crystal, space group, method, computed bandgap [eV], measured
orthorhombic tridymite (SiO2), "C2221, orthorhombic", HSEsol, 7.35, SiO2 (phase not stated): band gap = 9.0 eV (indirect)